formula; symmetry; theory; formation energy [eV/atom]
Sc2BiO2; I4/mmm; r²SCAN; -2.79
WTa3Se4Te4; P3m1; SCAN+rVV10; -0.43